Q: What does SevenNet-l3i5 (machine-learned potential) give for ordered Co2Si0.5Ge0.5 (Pmn21)?
A: The mixing energy relative to Co2Si and Co2Ge in the Pnma structure is 11.43 meV per atom.